DFT results

According to r²SCAN, Sc at the Σ9 (114)[1-10] symmetric tilt grain boundary in bcc Mo (substituting for Mo 1.9 Å from the boundary plane, one solute atom per 0.84 nm²) (remark: this method missed its lab check) has a segregation energy from a substitutional site in bulk Mo (negative if bound) of -0.10 eV.